| formula | space group | case | theory | work function [eV] |
|---|---|---|---|---|
| AgScGe (11-20) | P-6m2 | 6.5 Å slab | r²SCAN+SOC | 4.24 |
| InCuAuPt (100) | I-4m2 | 9.9 Å slab | LDA | 4.73 |
| AgAs2 | P21/c | (110) surface, 11.9 Å film | TASK | 4.95 |
| Zn2AuCa (010) | Cmcm | 9.9 Å slab | BEEF-vdW | 3.04 |
| ZnCoY2 (110) | P4/mmm | 9.6 Å slab | LDA | 3.51 |
| Nb3Ti2N5 (001) | C2/m | 14.5 Å slab | PBEsol | 3.31 |
| MoTa5 (10-10) | P-3m1 | 15.9 Å slab | r²SCAN+SOC | 3.83 |
| PtMo2C (10-10) | P-3m1 | 7.5 Å slab | r²SCAN+SOC | 4.26 |